{"formula": "the gas-phase dissociative ionization e⁻ + HfMeF3 → HfF3⁺ + CH3 + 2 e⁻", "xc": "CCSD(T)//ωB97X-D3(BJ)", "remark": "not checked against measurements", "thermochemical threshold energy at 0 K [eV]": 11.44}